Simulation summary

| Formula | Symmetry | System | Functional | Calculated Eg [eV] | experiment |
|---|---|---|---|---|---|
| LaLuO3 | P3m1, no. 156 | +1.6% biaxial (11-20) strain at constant perpendicular cell length | mBJ | 4.76 | unstrained LaLuO3 (perovskite, Pnma): optical gap 5.6 eV |